Calculated properties

HSE06 ΔSCF on r2SCAN geometries run on InGaZnO4 (amorphous, low density, 5.24 g/cm³), Ga atom (with a share of the trapped electrons; neighbours O at 1.90, 1.92 and 1.95 Å; nearest metal Zn at 2.55 Å; 1.58 Å from the defect) at an O vacancy (charge 0; the missing O was bonded to 1 Ga and 2 Zn; nearest metals Ga at 1.6 Å, Zn at 1.7 Å, Zn at 2.1 Å, Zn at 2.9 Å and Ga at 3.0 Å) (remark: not checked against measurements; a learned potential made the glass; includes a lasting rearrangement of the glass) finished: core-level Ga 2p binding-energy shift (relative to its element's mean in the defect-free film) = -0.69 eV